DFT results

Bi2GeTe4, two-dimensional structure, parallel bilayer, Te-on-Bi stacking by GGA-PBE -> ionization energy 4.71 eV
CuI, sheet, two layers, turned 180°, I over a hollow by HSE03 -> ionization energy 5.38 eV
Ga2SeTe, two-dimensional structure by r2SCAN+D3(BJ) (remark: doubtful) -> ionization energy 5.70 eV
STeW, two-dimensional structure, parallel bilayer, S-on-W stacking by r2SCAN+D3(BJ) (remark: doubtful) -> ionization energy 3.16 eV
GeHgSe2, two-dimensional structure, bilayer, parallel stacking, Se over Se by DFT-LDA (remark: doubtful) -> ionization energy 5.71 eV
tungsten disulfide, two-dimensional structure, bilayer, one layer rotated by 180°, S at the hollow site by HSEsol -> ionization energy 5.72 eV
AlInO3, two-dimensional structure, bilayer, 180° twist, O on top of Al by PBE+D3(BJ) (remark: doubtful) -> ionization energy 7.90 eV
nickel bromide, two-dimensional structure, bilayer, 180° twist, Br above subsurface Br by DFT-LDA -> ionization energy 6.03 eV